{"formula": "MnCo5Pt2", "sg": "I4/mmm, no. 139", "xc": "MS-B86bl", "remark": "doubtful: it includes the strain energy of another functional's geometry", "formation energy [eV/atom]": -0.2}
{"formula": "BeCuAgSnTe4", "sg": "I-4, no. 82", "xc": "optB86b-vdW", "volume [Å³/atom]": 29}
{"formula": "F", "sg": "Fmmm, no. 69", "case": "pressure: 1 GPa", "xc": "HSE06+D3", "remark": "without LO-TO splitting", "highest zone-center phonon frequency [cm-1]": 1102}
{"formula": "Be2SnGeP4", "sg": "I-4, no. 82", "case": "(001) in-plane biaxial strain of -1.5%", "xc": "PET-OMat-S+D3(BJ) (machine-learned potential)", "energy relative to the unstrained cell [meV/atom]": 3.797, "mean in-plane stress, positive in tension [GPa]": -2.291}